| Crystal | Case | Theory | Remark | Result |
|---|---|---|---|---|
| bare (001) surface of the monoclinic polymorph of ZrO2 | ordered monolayer of the sulfonic acid C6H6O3S (R-SO3H → RSO3* + H*, R = phenyl, H* on a surface anion) | rev-vdW-DF2 | not checked against measurements; the surface may rebuild to a lower form; a small difference, which magnifies errors; at one density or more, includes a rearrangement of the surface | ΔE per added molecule (2.48 → 3.73 molecules/nm², ΔE < 0 favorable) -2.4 eV |
| bare tetragonal SrTiO3(001), TiO2-ended | ordered monolayer of the amine C4H11N (R-NH2 → RNH2*, R = butyl) | optB88-vdW on rev-vdW-DF2 geometries | not checked against measurements; a small difference, which magnifies errors | ΔE per added molecule (3.30 → 4.95 molecules/nm², ΔE < 0 favorable) -1.2 eV |